Simulation summary

With r2SCAN0, we obtain for CdHgZn2Te4 in I-4 a mean atomic volume of 31.4 Å^3/atom.